Calculated properties

MnPt$_3$ in No. 65 by r²SCAN -> average atomic basin volume of manganese from Bader analysis 10.1 Å3, average atomic basin volume of platinum from Bader analysis 16.7 Å3